{"formula": "Sc3FeSi3", "sg": "C2/m", "case": "(001) surface, ending in ScSi over Sc", "xc": "DFT (r2SCAN)", "outward relaxation of surface Sc atoms relative to the slab center [Å]": -0.02, "outward relaxation of surface Si atoms relative to the slab center [Å]": 0.06}
{"formula": "ordered PbZr0.5Ti0.5O3(110) slab", "sg": "I4mm, #107", "case": "top layer ZrTiO4, then Pb2O2, from the bulk band edges", "xc": "hybrid DFT (HSE06)", "electron affinity χ [eV]": 2.18}
{"formula": "SrPt2S4(010) slab", "sg": "P21/m, #11", "case": "top layer a half layer of PtS2, then SrPtS2, from the bulk band edges", "xc": "hybrid DFT (HSE06)", "VBM depth below vacuum [eV]": 6.45}
{"formula": "NaLaNiWO6(010) slab", "sg": "P21/m, #11", "case": "top layer a half layer of O, then NaLaNiWO2", "xc": "r2SCAN+U", "magnetization integrated within the sphere around each topmost Ni atom [μ_B]": 1.60}
{"formula": "SrNi(SeO4)2(0001) slab", "sg": "R-3, #148", "case": "top layer a half layer of Sr, then O", "xc": "r2SCAN+U", "outward relaxation of surface Sr atoms relative to the slab center [Å]": -0.51}
{"formula": "molybdenum ditelluride (MoTe2)", "sg": "P-6m2, #187", "case": "point defect Sb_Te, site 2h at 1/3 2/3 0.08", "xc": "r2SCAN+rVV10 with HSE06 band edges", "remark": "further charges may be stable", "N_unpaired (q = 0)": 1, "N_unpaired (q = -1)": 0.00}
{"formula": "ReO3-type scandium fluoride(100) slab", "case": "top layer a half layer of F, then ScF2", "xc": "DFT (r2SCAN)", "surface formation energy [J/m^2]": 0.69}
{"formula": "B-niobium pentoxide(001) slab", "sg": "C2/c, #15", "case": "top layer O, then O", "xc": "DFT (r2SCAN)", "average surface stress (fxx + fyy)/2 (positive in tension) [N/m]": 1.9}
{"formula": "4H-silicon carbide", "case": "Vac_Si-mediated P_Si diffusion, q = +1", "xc": "CCSD(T) embedded in RPA+", "remark": "The program warned of excitonic_instability at the lowest form or on the highest hop, so an electronic state may not be the lowest; At the highest saddle the closed shell isn't the lowest electronic state; If the spin changes on the way, to 2 unpaired electrons, the barrier in r2SCAN could be as low as 5.53 eV; If the spin changes on the way, to 2 unpaired electrons, the barrier in HSE06 could be as low as 6.24 eV; The program warned of gap_may_close; The region's orbitals weren't clearly set apart from the rest in both structures, so the two regions may not be alike; The program warned of embedding_orbital_count_uncertain and gap_may_close; this method missed its lab check", "ΔEm for migration in the (0 0 1) plane [eV]": 6.67}
{"formula": "bixbyite yttrium oxide", "sg": "Ia-3, #206", "case": "interstitial indium (In_i) diffusion, q = +3", "xc": "DFT (r2SCAN)", "migration barrier for 3D percolation [eV]": 1.51}
{"formula": "KH4F5", "sg": "I41/a", "case": "interstitial K, in the growth that favours it most", "xc": "r2SCAN with HSE06 band edges", "remark": "further charges may be stable", "defect formation energy with EF halfway between the VBM and CBM [eV]": 1.07}
{"formula": "SrEr2S4(001) slab", "sg": "Pnma, #62", "case": "top layer S, then S and Sr, from the bulk band edges", "xc": "hybrid DFT (HSE06)", "remark": "4f levels left out", "electron affinity χ [eV]": 3.65}
{"formula": "Sc2OCl2", "sg": "C2/m, #12", "xc": "hybrid DFT (HSE06)", "theoretical energy band gap of an isolated layer [eV]": 0.68}
{"formula": "YAg3P2S8", "sg": "C2/c, #15", "xc": "DFT (r2SCAN)", "nearest-neighbour P–S distance [Å]": 2.03, "nearest-neighbour Ag–S distance [Å]": 2.54, "nearest-neighbour Y–S distance [Å]": 2.77}
{"formula": "Bi1.5In0.5Se3", "sg": "R-3m, #166", "case": "statistically disordered mixed crystal", "xc": "r2SCAN+rVV10", "volume [A^3/atom]": 28.2}
{"formula": "bixbyite In2O3", "sg": "Ia-3", "case": "Zr on In's site next to a vacancy of In", "xc": "hybrid DFT (HSE06)", "metastable (0/-1) level relative to the valence band maximum [eV]": 1.89, "metastable (0/-1) level's depth below the conduction band minimum [eV]": 0.71, "metastable (-1/-2) level relative to the valence band maximum [eV]": 1.48, "metastable (-1/-2) level's depth below the conduction band minimum [eV]": 1.13}